PBE predicts that ordered Cd0.5Hg0.5S0.5Te0.25Se0.25 [Pm] (+0.8% uniaxial deformation along [001]) has a d_max from Se to its first coordination shell of 2.737 Å and an average transverse strain of -0.278 %.

LDA predicts that Hg6S2SeTe3 [Cm] (biaxially strained by -1% in the (001) plane) has a d_max from Se to its first coordination shell of 2.702 Å and a strain component in the direction normal to (001) of 1.210 %.

PBE gives TaNbSe3 [P21/m] (at 6 GPa) a d_max from Se to its first coordination shell of 2.849 Å and a volume strain ε_V of -6.593 %.

r2SCAN+rVV10 predicts that PbSnSSe [Amm2] (-2% uniaxial deformation along [100]) has a d_max from Se to its first coordination shell of 2.988 Å and an average transverse strain of 0.644 %.

PBE+D3(BJ) predicts that ordered MoS1.5Se0.5 [P21/m] (+0.5% uniaxial deformation along [010]) has a d_max from Se to its first coordination shell of 2.523 Å and an average transverse strain of -0.092 %.

PBE+D3(BJ) gives ZrSnS2Se2 [P2/m] (biaxially strained by -1.5% in the (100) plane) a d_max from Se to its first coordination shell of 2.736 Å and a strain component in the direction normal to (100) of 1.538 %.

PBE+D3(BJ) gives ordered WSe0.25Te1.75 [Pm] (biaxially strained by +1.5% in the (001) plane) a d_max from Se to its first coordination shell of 2.717 Å and a strain component in the direction normal to (001) of -1.767 %.

r2SCAN gives Bi3SbSe3Te3 [Cm] (biaxially strained by +3% in the (001) plane) a d_max from Se to its first coordination shell of 3.197 Å and a strain component in the direction normal to (001) of -1.933 %.

PBE+D3(BJ) gives ordered WSe1.5Te0.5 [Imm2] (biaxially strained by -0.5% in the (010) plane) a d_max from Se to its first coordination shell of 2.545 Å and a strain component in the direction normal to (010) of 0.222 %.

r2SCAN predicts that InGaTeSe [P2/m] (at 2 GPa) has a d_max from Se to its first coordination shell of 3.033 Å and a volume strain ε_V of -4.214 %.

PBEsol predicts that Na3AlCSe [Ima2] (biaxially strained by -2% in the (001) plane) has a d_max from Se to its first coordination shell of 3.193 Å and a strain component in the direction normal to (001) of 1.824 %.

PBE+D3(BJ) predicts that Hf2ZrSe5Te [Cm] (biaxially strained by -1.5% in the (100) plane) has a d_max from Se to its first coordination shell of 2.712 Å and a strain component in the direction normal to (100) of 1.248 %.

LDA predicts that Cd8S5Se3 [Pm] (-0.5% uniaxial strain along [001]) has a d_max from Se to its first coordination shell of 2.613 Å and an average transverse strain of 0.179 %.

PBEsol gives CdMnSe2 [Cm] (-1.6% biaxial strain in the (010) plane) a d_max from Se to its first coordination shell of 2.623 Å and a strain component in the direction normal to (010) of 1.879 %.